ωB97M-V//ωB97X-D3(BJ) predicts that the gas-phase dissociative electron attachment e⁻ + ZnMe(iPr) → ZnMe + iPr⁻ (remark: not checked against measurements) has a thermodynamic energy threshold E$_{thr}$ at 0 K of 2.94 eV.